DFT results

| compound | space group | functional | result |
|---|---|---|---|
| In2MgBa2P4 | C2/m, monoclinic | r2SCAN + spin-orbit coupling | valence-band spin splitting 0.00 meV; valence-band spin-splitting constant 0.00 eV Å; spin-orbit-induced spin splitting in the conduction band 0.00 meV; conduction-band spin-splitting coefficient α 0.00 eV Å |
| W2BiSmO9 | Pnma, orthorhombic | DFT-r2SCAN | electron effective mass for density of states calculations 2.2 mₑ; CB effective density of states at 300 K 8e+19 per cm³; energy offset of the second conduction band from the first 0.00 eV; effective mass (holes) 4.7 mₑ; valence-band density-of-states effective mass 7.4 mₑ; Nv at 300 K 5e+20 per cm³ |
| Ga2Pt3Mg | P6/mmm, hexagonal | DFT-r2SCAN | DOS at EF with SOC 0.22 per eV per atom |
| ZnFrH3 | P21/c, monoclinic | DFT-r2SCAN | mean Fr Bader volume 45.4 Å3; mean Zn Bader volume 17.3 Å3; mean H Bader volume 13.4 Å3 |
| CoNa5F8 | Cmmm, orthorhombic | r2SCAN+U shifted to the HSE06 gap | lowest photon energy with direct absorption coefficient α_dir ≥ 1 μm⁻¹ 4.55 eV; theoretical absorption threshold measured from the band-gap energy 0.43 eV; lowest photon energy with direct absorption coefficient α_dir ≥ 10 μm⁻¹ 5.13 eV; α_dir(589 nm) 0.00 per μm; ideal solar cell efficiency η (thickness L = 0.5 μm, direct absorption) 0.0 % |
| C22H16CuN10O6 | P-1 | r2SCAN+rVV10 | effective mass of holes at an angle of 5° to [1−10] 25 mₑ |
| Rb2Mg3SiAs4 | C222 | r2SCAN+rVV10 | bulk elastic modulus 28 GPa |
| CmCd3P3 | P63/mmc | r2SCAN shifted to the HSE06 gap | refractive index for 589 nm light polarised normal to the c axis 4.41; refractive index nc at 589 nm 4.25 |
| Ru2PdO6 | P321, trigonal | DFT-r2SCAN | electron occupation of the 4d subshell per palladium atom 8.0; barycentre of the filled part of the Pd 4d band referenced to the Fermi energy -4.37 eV; electron occupation of the 4d subshell per ruthenium atom 5.9; barycentre of the filled part of the Ru 4d band referenced to the Fermi energy -3.83 eV; electron occupation of the 2p subshell per oxygen atom 4.8; barycentre of the filled part of the O 2p band referenced to the Fermi energy -4.79 eV |
| Zn6YCa5 | Cmmm, orthorhombic | DFT-r2SCAN | single-crystal elastic constant C11 84.8 GPa; single-crystal elastic constant C12 10.3 GPa; single-crystal elastic constant C13 27.8 GPa; single-crystal elastic constant C22 82.0 GPa; single-crystal elastic constant C23 27.4 GPa; single-crystal elastic constant C33 67.8 GPa |
| rubidium copper trifluoride | P4/mbm, tetragonal | DFT-HSE06 | theoretical smallest direct gap 4.64 eV |
| In3RuY6 | P21/m, monoclinic | DFT-r2SCAN | electron occupation of the 4d subshell per yttrium atom 2.0; barycentre of the filled part of the Y 4d band referenced to the Fermi energy -1.63 eV; electron occupation of the 4d subshell per ruthenium atom 7.4; barycentre of the filled part of the Ru 4d band referenced to the Fermi energy -1.94 eV; electron occupation of the 5s subshell per indium atom 1.2; barycentre of the filled part of the In 5s band referenced to the Fermi energy -5.80 eV |
| barium tetrafluorobromate | I-4, tetragonal | DFT-r2SCAN | average Ba Bader charge 1.79 e; average Br Bader charge 1.55 e; average F Bader charge -0.61 e |
| IrCdNaCl6 | P-31c, trigonal | r2SCAN+rVV10 | electron occupation of the 4d subshell per cadmium atom 10; band center ε_4d − E_VBM of occupied Cd states -7.75 eV; electron occupation of the 5d subshell per iridium atom 7.4; band center ε_5d − E_VBM of occupied Ir states -2.21 eV; electron occupation of the 3p subshell per chlorine atom 5.5; band center ε_3p − E_VBM of occupied Cl states -3.13 eV |
| CaNiAs | I41md | DFT-r2SCAN | perceptual lightness L* 77; a* coordinate in CIELAB color space 0.00; b* 14; colour coordinate C* (CIELAB) 14 |
| NiRbSbF6 | P3, trigonal | r2SCAN+U | θCW -0.85 K |